DFT results

compound  system  functional  remark  result
InGaZnO4 (amorphous, low density, 4.75 g/cm³)  O atom (bonded to 3 In; 3.38 Å from the defect) at an O vacancy with one H 3.0 Å away (charge -1; as H on metal; the missing O was bonded to 2 In and 1 Zn; the metals nearest to the vacant site are In at 1.4 Å, In at 2.4 Å, Zn at 2.6 Å, Ga at 3.1 Å and In at 3.7 Å)  r2SCAN  such values missed their lab check; a learned potential made the glass; metals trap two of the electrons, and in HSE06 such forms are almost never as stable as charge +1  ¹⁷O C_Q 5.79 MHz; electric-field-gradient (EFG) asymmetry η 0.71
amorphous InGaZnO_x (In/Ga/Zn molar ratio 2/1/1)  O atom (bonded to 3 In; to 4 In without the defect; 3.04 Å from the defect) at an O vacancy with one H 3.4 Å away (charge -1; as H on metal; the missing O was bonded to 3 In and 1 Zn; the metals nearest to the vacant site are Ga at 1.6 Å, In at 1.7 Å, In at 2.4 Å, Zn at 3.0 Å and In at 3.6 Å)  LAK on r²SCAN geometries  such values missed their lab check; a learned potential made the glass; metals trap two of the electrons, and in HSE06 such forms are almost never as stable as charge +1  ¹⁷O C_Q -5.01 MHz
amorphous In-Ga oxide (In:Ga = 2:1)  O atom (bonded to 4 In; 3.89 Å from the defect) at interstitial H (charge +1; as a hydroxyl; nearest metals In at 2.6 Å, In at 2.6 Å, In at 2.8 Å, Ga at 2.8 Å and Ga at 3.0 Å)  r2SCAN  such values missed their lab check; a learned potential made the glass  ¹⁷O C_Q 2.05 MHz; electric-field-gradient (EFG) asymmetry η 0.83
amorphous InGaZnO_x (In/Ga/Zn molar ratio 1/1/2)  O atom (bonded to 2 Ga and 1 Zn; 2.74 Å from the defect) at interstitial H (charge +1; as a hydroxyl; nearest metals Zn at 2.4 Å, Zn at 2.6 Å, Ga at 2.6 Å, In at 2.8 Å and Ga at 2.8 Å)  r2SCAN  such values missed their lab check; a learned potential made the glass  ¹⁷O C_Q 5.52 MHz; electric-field-gradient (EFG) asymmetry η 0.24
amorphous GaZnO_x (Ga/Zn = 2/1)  O atom (bonded to 2 Ga and 1 Zn; 2.63 Å from the defect) at an O vacancy holding one H (charge -1; as H on metal; the missing O was bonded to 3 Ga; nearest metals Ga at 1.5 Å, Ga at 1.7 Å, Ga at 2.1 Å, Zn at 3.6 Å and Ga at 3.6 Å)  HSE06 on r²SCAN geometries  such values missed their lab check; a learned potential made the glass; metals trap two of the electrons  ¹⁷O C_Q 6.69 MHz
amorphous In-Ga-Zn oxide (In:Ga:Zn = 3:1:2)  O atom (bonded to 2 In, 1 Ga and 1 Zn; 3.16 Å from the defect) at an O vacancy with one H 2.0 Å away (charge -1; as H on metal; the missing O was bonded to 3 In; the metals nearest to the vacant site are In at 1.7 Å, In at 1.7 Å, In at 2.2 Å, Ga at 3.6 Å and Ga at 3.6 Å)  HSE06 on r²SCAN geometries  such values missed their lab check; a learned potential made the glass; metals trap two of the electrons, and in HSE06 such forms are almost never as stable as charge +1  ¹⁷O C_Q 4.54 MHz
amorphous InGaZnO_x (In/Ga/Zn molar ratio 4/1/1)  O atom (bonded to 3 In; to 4 In without the defect; 3.28 Å from the defect) at interstitial H (charge -1; as a hydroxyl; nearest metals Zn at 2.4 Å, In at 2.5 Å, Zn at 2.7 Å, In at 2.8 Å and In at 3.0 Å)  r2SCAN  such values missed their lab check; a learned potential made the glass; it may ionize in a larger cell; metals trap two of the electrons, and in HSE06 such forms are almost never as stable as charge +1; the sign means little, as η is near 1  ¹⁷O C_Q 3.86 MHz; electric-field-gradient (EFG) asymmetry η 0.98
amorphous-phase Ga2O3  O atom (bonded to 3 Ga at 1.85 to 1.89 Å), defect-free quenched configuration #5  LAK on r²SCAN geometries  such values missed their lab check; a learned potential made the glass  ¹⁷O C_Q 5.16 MHz
amorphous InGaZnO_x (In/Ga/Zn molar ratio 1/4/1)  O atom (bonded to 2 Ga and 1 Zn at 1.82 to 2.02 Å), defect-free quenched configuration #6  LAK on r²SCAN geometries  such values missed their lab check; a learned potential made the glass  ¹⁷O C_Q 4.55 MHz
amorphous InZnO_x (In/Zn = 1/2)  O atom (bonded to 2 In and 2 Zn; 3.55 Å from the defect) at an O vacancy holding two H (charge +2; as one H on metal and a hydroxyl; the missing O was bonded to 1 In and 3 Zn; nearest metals Zn at 1.7 Å, In at 1.9 Å, Zn at 2.2 Å, Zn at 2.7 Å and In at 3.3 Å)  HSE06 on r²SCAN geometries  such values missed their lab check; a learned potential made the glass  ¹⁷O C_Q 3.13 MHz
amorphous InGaO_x (In/Ga = 1/2)  O atom (bonded to 2 In and 1 Ga; 3.20 Å from the defect) at interstitial H (charge +1; as a hydroxyl; nearest metals Ga at 2.2 Å, Ga at 2.4 Å, Ga at 2.7 Å, Ga at 2.7 Å and Ga at 2.8 Å)  r2SCAN  such values missed their lab check; a learned potential made the glass; includes a lasting rearrangement of the glass  ¹⁷O C_Q 5.00 MHz; electric-field-gradient (EFG) asymmetry η 0.09
amorphous InGaZnO_x (In/Ga/Zn molar ratio 3/2/1)  O atom (bonded to 3 Ga; 2.62 Å from the defect) at an O vacancy holding two H (charge 0; as two H on metals; the missing O was bonded to 2 In and 1 Ga; nearest metals Ga at 2.0 Å, In at 2.0 Å, In at 2.2 Å, Ga at 3.2 Å and Ga at 3.4 Å)  HSE06 on r²SCAN geometries  such values missed their lab check; a learned potential made the glass  ¹⁷O C_Q 4.56 MHz
amorphous InGaZnO_x (In/Ga/Zn molar ratio 2/3/1)  O atom (neighbours Ga at 1.81 Å (which has 4 O), In at 2.14 Å (5 O), In at 2.17 Å (4 O); 3.38 Å from the defect) at an O vacancy (charge 0; the missing O was bonded to 3 In; nearest metals In at 1.8 Å, In at 2.0 Å, In at 2.5 Å, Zn at 3.4 Å and Ga at 3.5 Å)  r2SCAN  such values missed their lab check; a learned potential made the glass  ¹⁷O C_Q 4.21 MHz; electric-field-gradient (EFG) asymmetry η 0.47
amorphous InGaZnO_x (In/Ga/Zn molar ratio 3/1/1)  O atom (bonded to 4 In at 2.15 to 2.27 Å), defect-free quenched configuration #6  LAK on r²SCAN geometries  such values missed their lab check; a learned potential made the glass  ¹⁷O C_Q -1.10 MHz
amorphous Ga-Zn oxide (Ga:Zn = 1:2)  O atom (bonded to 1 Ga and 2 Zn; to 1 Ga and 3 Zn without the defect; 2.14 Å from the defect) at an O vacancy (charge +2; the missing O was bonded to 2 Ga and 2 Zn; nearest metals Zn at 2.1 Å, Ga at 2.2 Å, Ga at 2.5 Å, Zn at 2.6 Å and Zn at 3.1 Å)  HSE06 on r²SCAN geometries  such values missed their lab check; a learned potential made the glass; includes a lasting rearrangement of the glass  ¹⁷O C_Q 4.20 MHz
amorphous In-Zn oxide (In:Zn = 2:1)  O atom (bonded to 4 In; 2.84 Å from the defect) at an O vacancy (charge +2; the missing O was bonded to 3 In; nearest metals In at 2.4 Å, In at 2.5 Å, Zn at 2.8 Å, In at 3.2 Å and In at 3.4 Å)  r2SCAN  such values missed their lab check; a learned potential made the glass  ¹⁷O C_Q 3.60 MHz; electric-field-gradient (EFG) asymmetry η 0.69